Calculated properties

At the r²SCAN+rVV10 level, NdAlO3 [R-3c] shows a net moment of 0.6 μB per atom. According to GGA-PBEsol, the (11-20) surface of CoRh [R-3m] (film thickness 6.5 Å) has a net moment of 1.2 μB per atom. According to HSE06 hybrid DFT, a freestanding sheet of rhombohedral CrCl3 (1-layer slab) has a net moment of 0.8 μB per atom. At the GGA-PBEsol level, the (010) surface of CoFeB2 [Pmc2_1] (film thickness 3.9 Å) shows a net moment of 0.8 μB per atom. At the DFT-LDA level, the (001) surface of Co3Se4 [C2/m] (5.3 Å film) shows a net moment of 0.2 μB per atom. At the GGA-PBE level, a (111) film of PtFe3 (about 8 Å thick) shows a net moment of 2.1 μB per atom. At the DFT-LDA level, CuNi2Co2 [R-3m] shows a net moment of 0.8 μB per atom. According to GGA-PBE, the (100) surface of Ni4Pt3 [C2/m] (film thickness 5.3 Å) has a net moment of 0.6 μB per atom. At the DFT-LDA level, SnRuSrBaO6 [I-4] shows a net moment of 0.2 μB per atom. At the GGA-PBEsol level, the (001) surface of CoCu3 [Cmcm] (7.0 Å film) shows a net moment of 0.4 μB per atom. According to GGA-PBEsol, the (110) surface of CoFe [Pm-3m] (film thickness 5.9 Å) has a net moment of 2.2 μB per atom. According to r2SCAN meta-GGA, CuGaInO4 [R3m] has a net moment of 0.1 μB per atom. According to GGA-PBEsol, the (101) surface of FeO [P42/mmc] (7.3 Å film) (remark: not the ground state) has a net moment of 1.5 μB per atom. At the GGA-PBE level, the (11-20) surface of Cu2Co [P-3m1] (film thickness 6.2 Å) shows a net moment of 0.6 μB per atom. According to WC, the (001) surface of CoCu [P2/m] (12.1 Å film) has a net moment of 0.8 μB per atom. At the GGA-PBEsol level, Co3Rh2Pt [P1] shows a net moment of 1.1 μB per atom.